Q: What does transition-state theory on PBEsol with r2SCAN+rVV10's prefactor give for a single Cu atom adsorbed on Mo(211) (remark: the same calculation in r2SCAN+rVV10 missed its lab check on barriers)?
A: The hop frequency per pathway in the second easiest direction at 25 °C is 4.4e-07 s⁻¹, the hop frequency per pathway in the second easiest direction at 100 °C is 0.0027 s⁻¹, the hop frequency per pathway in the second easiest direction at 250 °C is 54 s⁻¹ and the hop frequency per pathway in the second easiest direction at 400 °C is 13000 s⁻¹.